First-principles data

Compound & Symmetry & Functional & Result \\
\hline
CaGaO2Cl & C2/m & G0W0@r2SCAN & calculated G₀W₀ quasiparticle band gap 6.44 eV \\
Nd1 Ni4 Si1 & Cmmm & r²SCAN & mass density 8.16 g/cm^3; formation energy with respect to competing phases -37 meV atom⁻¹; density of states at the Fermi level 0.64 per eV per atom \\